First-principles data

DFT (PBE) predicts that ZrP₂ (zirconium diphosphide) (No. 191) has a ρ of 5.150 g/cm3, an average nearest-neighbour interatomic distance of 2.551 Å, a unit-cell parameter a of 4.105 Å, a unit cell dimension c of 3.384 Å and a ⟨d⟩ from the P site to its 3 NNs of 2.370 Å. Measurements on ZrP2 (Pnma) find a density of 5.098 g/cm³ (X-ray).

PBE+D3(BJ) predicts that TaAsBr (No. 187) has a ρ of 9.056 g/cm3, an average nearest-neighbour interatomic distance of 2.673 Å, a unit-cell parameter a of 3.191 Å, a unit cell dimension c of 13.97 Å and a ⟨d⟩ from the Br site to its 3 NNs of 2.658 Å.